Compound & Functional & Breaking Ta-F bond distance at the TS [Å] & Al-F separation at the saddle point for the nascent bond [Å] & Imaginary frequency of the transition state (magnitude, rigid slab) [cm^-1] & q_ads(TS), net Bader charge [e] & ΔE_ZPE‡ for the forward reaction [eV] \\
\hline
*Al(C2H5)2 + *TaF5 → *Al(C2H5)2F + *TaF4 on Al-terminated Al3Ta(110) & rev-vdW-DF2 & 2.49 & 2.49 & 136 & -2.48 & -0.01 \\